crystal	space group	case	functional	remark	result	observed
HgSe2Zn	No. 186	(10-10) surface, t_film = 7.2 Å	r2SCAN+D3(BJ)	-	ionisation energy 5.53 eV	-
PbSSeSn	No. 160	(11-20) surface, t_film = 4.2 Å	PBEsol	-	ionisation energy 4.72 eV	-
6R-calcium disilicide	No. 166	Sr incorporated on the Ca sublattice (Sr_Ca), 1 out of 8	MACE-MPA-0 (machine-learned potential)	-	substitutional energy 0.16 eV	-
Ag4CdLi2Mg	No. 166	-	PBE	-	cell length a 4.642 Å; c-axis lattice parameter 22.75 Å	-
AsFe2I	-	Te incorporated on the As sublattice (Te_As) in a sheet, Te doping level: 25%	PBEsol	doubtful	E_vac − E_F 5.07 eV	-
HfTe8W	No. 89	-	SevenNet-0 (machine-learned potential)	-	V/N 30.9 A^3/atom	-
PdPtSi2	No. 26	(010) surface, t_film = 11.9 Å	PBE	doubtful: it includes the strain energy of another functional's geometry	E_surf 1.97 J m⁻²	-
Sc3Al2N5	C2/m	-	PBEsol	-	cell length a 10.14 Å; length of lattice vector b 3.062 Å; c-axis lattice parameter 7.473 Å; theoretical density 4.260 g/cm3; mean NN distance 2.102 Å; cell angle beta (conventional cell) 119.6 °	-
inverse perovskite InNSm3	-	-	PW91	-	near-Fermi-level density of states (DOS, window half-width ≈ 0.4 eV) 1.979 states/eV per atom; DOS spin polarization near E_F 61.47 %; largest local magnetic moment (spin contribution) 5.896 μ_B	-
CuMn	No. 166	(11-20) surface, t_film = 5.1 Å	PBE	not the ground state	near-Fermi-level density of states (DOS, window half-width ≈ 0.2 eV) 0.812 states/eV per atom; DOS spin polarization near E_F -26.03 %; largest local magnetic moment (spin contribution) 3.812 μ_B	-
iridium	-	(110) surface, t_film = 16.3 Å	r²SCAN	-	near-Fermi-level density of states (DOS, window half-width ≈ 0.2 eV) 1.138 states/eV per atom	-
GeS2Se2Sn	No. 8	ultrathin sheet, 1 layer thick	revPBE+D3(BJ)	-	cleavage energy 0.61 J m⁻²	-
N2ScY	No. 123	(110) surface, t_film = 14.2 Å	MACE-MPA-0 (machine-learned potential)	-	E_surf 0.99 J m⁻²	-
LiNaNbS6Ta	No. 146	-	AM05	-	mixing energy relative to Li2TaNbS6 and Na2TaNbS6 in the R3 structure 9.317 meV per atom	-
CSTl2V	No. 187	(11-20) surface, t_film = 5.1 Å	LDA	doubtful	net magnetization 0.19 Bohr magnetons per atom	-
AlGa2N3	No. 71	-	r²SCAN	-	cell length a 2.945 Å; length of lattice vector b 4.164 Å; c-axis lattice parameter 8.841 Å	-
AlAs2Ga3N2	No. 156	Sn incorporated on the Al sublattice (Sn_Al), 1 out of 4	AM05	doubtful: it includes the strain energy of another functional's geometry	substitutional energy 1.91 eV	-
CdMgO3Zn	No. 164	neutral Cd-on-Mg antisite defect (Cd_Mg), 48 atoms per supercell, pure elements as reference	PBE	-	formation energy 3.74 eV	-
NiRuSi4	P4/mmm	-	LAK	doubtful: it includes the strain energy of another functional's geometry	mixing energy relative to NiSi2 and RuSi2 in the Fm-3m structure -62.99 meV per atom	-
As2Mg2P4Zn	No. 111	-	PBEsol	-	near-Fermi-level density of states (DOS, window half-width ≈ 0.4 eV) 0.269 states/eV per atom	-
BST50	No. 225	-	PW91	-	computed VBM–CBM gap 1.75 eV	Ba0.5Sr0.5TiO3 (alloy, Pm-3m): optical gap = 3.05 eV (film, spin-coated at 5500 rpm on Si(100), annealed 850 C, reflectance Tauc plot)
AgAuSSe	R3m	(11-20) surface, 6.0 Å film	LDA	doubtful	near-Fermi-level density of states (DOS, window half-width ≈ 0.2 eV) 0.409 states/eV per atom	-
HZO	No. 115	neutral Zr vacancy (V_Zr), 24 atoms per supercell, pure elements as reference	SevenNet-l3i5+D3(BJ) (machine-learned potential)	-	formation energy 16.27 eV	-
aluminum antimonide	-	(110) surface, t_film = 13.1 Å	PBEsol	-	electron affinity χ 4.28 eV	electron affinity = 3.6 eV (single crystal, (110) face, 300 K)